Calculated properties

r2SCAN run on monoclinic Al₁₈Co₈Mn₉As (C2/m, No. 12) finished: volume = 12.8 Å³/atom
r2SCAN, from the Fermi surface run on orthorhombic Ni₂Y₃Ge₃ (Cmcm, No. 63) finished: average plasma frequency ωp = 2.68 eV